DFT results

[PBEsol] monoclinic Bi2Se3O10 in C2/c, Co atom occupying a Bi lattice site, 1/4 substitution: calculated occupied-unoccupied gap = 0.175 eV
[r2SCAN] RhZnSb in F-43m: length of lattice vector a = 6.077 Å, ρ = 8.586 g/cm^3, nearest-neighbor distance averaged over all atoms = 2.631 Å, shortest interatomic distance d_min = 2.631 Å
[PBEsol] ScMnSi in P4/nmm, (100) surface, 7.5 Å film: magnetic moment = 0.68 μB/atom
[PBEsol] monoclinic Y4CSeS2 in P2/m, I atom occupying a S lattice site (site 2 of 2), 1/8 substitution: electronic density of states near the Fermi level (within about 0.4 eV) = 0.298 states/eV per atom
[r2SCAN] rhombohedral CaMgAu4In2 in R-3m, (11-20) facet, 9.5 Å thick film: nearest-neighbor distance averaged over all atoms = 2.842 Å, separation of the film's two opposite outermost atomic planes = 7.514 Å, shortest interatomic distance d_min = 2.707 Å
[HSE06+D3] monoclinic Sb3AsSe6 in P21/m, sheet, 1L: calculated energy band gap = 1.22 eV
[PBEsol] Lu4Rh7Ge6 in Im-3m, neutral Rh vacancy (6-fold site), 34-atom cell, from the pure elements: E_f = 3.53 eV
[r2SCAN] rhombohedral IrO3 in R-3c, (11-20) facet, 4.8 Å thick film: nearest-neighbor distance averaged over all atoms = 1.808 Å, separation of the film's two opposite outermost atomic planes = 5.122 Å, shortest interatomic distance d_min = 1.712 Å
[LDA] KLi2AsBr6 in R-3: calculated energy band gap = 3.06 eV
[HSEsol] HfSnPtSe6 in Cm, sheet, 1 layer: electron affinity χ = 4.67 eV
[r2SCAN] cubic Mg6SiO8 in Fm-3m: length of lattice vector a = 8.307 Å
[r2SCAN] monoclinic CaMg11Pd in C2/m, Cd atom occupying a Mg lattice site (next to 10 Mg), doped with 9.09% cadmium: length of lattice vector a = 5.694 Å, b-axis lattice constant = 14.26 Å, c = 7.655 Å, ⟨d⟩ from the doped site to its 10 NNs = 3.010 Å, ΔV/V (per-atom volumes) = -1.898 %
[r2SCAN] chalcopyrite CuInS2, Se atom occupying an In lattice site, 1/8 substitution: total magnetic moment per cell = 0.997 Bohr magnetons, largest single-site spin moment (m_max) = 0.173 Bohr magnetons
[rVV10] rhombohedral Li2OsCl6 in R-3, sheet, 2L: magnetic moment = 0.22 μB/atom
[PET-OMat-S (machine-learned potential)] tetragonal CuC4N6 in P42/mnm (remark: doubtful: it includes the strain energy of another functional's geometry): ΔHf = 0.33 eV per atom
[r2SCAN] IrCoNi2Al4 in R-3m, neutral Ir vacancy, 32-atom cell (remark: doubtful: the result may have an error that comes from the set-up or the analysis): average displacement of first-nearest-neighbor atoms away from the defect site = -0.033 Å